DFT results

compound & case & functional & remark & molecular adsorption energy (negative if bound) [eV] \\
\hline
bare Ru(0001) & dicarbonyl(cyclopentadienyl)cobalt adsorbed on a full inhibitor layer of (dimethylamino)trimethylsilane (bound by SiMe3(NMe2) → SiC5H14N* + ½ H2; 1.9 per nm²), 1.57 nm² cell & rev-vdW-DF2//r2SCAN+rVV10 & not checked against measurements; it binds more strongly between the inhibitors & -0.33 \\
a-Si$_{3}$N$_{4}$ with an areal density of 4.3 per nm² for NH$_{2}$ and 4.3 per nm² for NH & HfCl4 adsorbed on a full inhibitor layer of HCOOH (bound by HCOOH + NH2* → CHO2* + NH3; 4.3 per nm²), simulation cell cross-section 1.16 nm² & ωB97M-V//r2SCAN+rVV10 & not checked against measurements; one patch of a glass that a learned potential made; the slab has a lower form & -1.77 \\
amorphous SiO$_{2}$ with 4.1×10¹⁴ OH/cm² & iodoethane adsorbed, simulation cell cross-section 1.45 nm² & ωB97M-V//r2SCAN+rVV10 & not checked against measurements; one patch of a glass that a learned potential made; the slab has a lower form & -0.76 \\
hydroxylated m-ZrO$_{2}$($\bar{1}$11), bridging OH coverage 4.5 nm⁻² & (1-ethyl-1,4-cyclohexadiene)(ethylbenzene)ruthenium adsorbed, simulation cell cross-section 1.33 nm² & HSE06-D3(BJ)//r2SCAN+rVV10 & not checked against measurements & -1.35 \\
amorphous TiO$_{2}$ with 4.1×10¹⁴ OH/cm² & tricarbonyl(trimethylenemethane)ruthenium adsorbed on a full inhibitor layer of butanethiol (bound by BuSH + OH* → C4H9S* + H2O; 2.7 per nm²), less one molecule per cell,, simulation cell cross-section 1.46 nm² & rev-vdW-DF2//r2SCAN+rVV10 & not checked against measurements; one patch of a glass that a learned potential made & -0.53 \\
bare W(110) slab & trimethoxy(phenyl)silane adsorbed, simulation cell cross-section 1.13 nm² & rev-vdW-DF2//r2SCAN+rVV10 & this method missed its lab check on desorption; crowded by its periodic images & -4.04 \\
Si(100)-(2×1), with one OH and one H on each dimer, and every OH on the same side of the row & bis(ethylcyclopentadienyl)ruthenium adsorbed on a full inhibitor layer of (dimethylamino)trimethylsilane (bound by SiMe3(NMe2) + H* → SiC3H9* + C2H7N; 3.4 per nm²), less one molecule per cell,, 1.18 nm² cell & HSE06-D3(BJ)//r2SCAN+rVV10 & not checked against measurements & -1.00 \\
bare Cu(111) slab & Hf(NO3)4 adsorbed on a full inhibitor layer of acetylacetone (enol) (bound by Hacac → C5H7O2* + ½ H2; 2.7 per nm²), less one molecule per cell,, simulation cell cross-section 1.48 nm² & rev-vdW-DF2//r2SCAN+rVV10 & not checked against measurements & -1.39 \\
bare Mo(110) slab & MoCl5 adsorbed on a full inhibitor layer of benzaldehyde (bound by benzaldehyde → C7H5O* + ½ H2; 2.0 per nm²), simulation cell cross-section 1.54 nm² & rev-vdW-DF2//r2SCAN+rVV10 & not checked against measurements & -2.28 \\
clean (100)-oriented TiN surface & WCl5 adsorbed on a full inhibitor layer of acetic acid (bound by AcOH → C2H3O2* + ½ H2; 5.6 per nm²), simulation cell cross-section 1.78 nm² & rev-vdW-DF2//r2SCAN+rVV10 & not checked against measurements; the adsorbed precursor is ionized, so this holds only at about one per cell & -1.09 \\
amorphous Ta2O5 with 4.7 OH per nm² & HfCl4 adsorbed on a full inhibitor layer of butanethiol (bound by BuSH + OH* → C4H9S* + H2O; 3.1 per nm²), 1.27 nm² cell & ωB97M-V//r2SCAN+rVV10 & not checked against measurements; one patch of a glass that a learned potential made; the slab has a lower form & -1.71 \\
amorphous HfO$_{2}$ with 6.7×10¹⁴ OH/cm² & tricarbonyl(trimethylenemethane)ruthenium adsorbed on a full inhibitor layer of butylphosphonic acid (bound by BuPO3H2 + OH* → PC4H10O3* + H2O; 3.3 per nm²), less one molecule per cell,, simulation cell cross-section 1.19 nm² & r2SCAN+rVV10 & not checked against measurements; one patch of a glass that a learned potential made & -0.77 \\
amorphous MoO3 with 4.1 OH per nm² (a model of molybdenum's native oxide) & MoOCl4 adsorbed, 1.46 nm² cell & optB88-vdW//r2SCAN+rVV10 & not checked against measurements; one patch of a glass that a learned potential made & -0.98 \\
amorphous Al$_{2}$O$_{3}$ with 7.2×10¹⁴ OH/cm² & MoO2Cl2 adsorbed on a full inhibitor layer of butyl(dimethylamino)dimethylsilane (bound by SiMe2(nBu)(NMe2) + H* → SiC6H15* + C2H7N; 2.7 per nm²), simulation cell cross-section 1.11 nm² & optB88-vdW//r2SCAN+rVV10 & not checked against measurements; one patch of a glass that a learned potential made; the slab has a lower form & -0.57 \\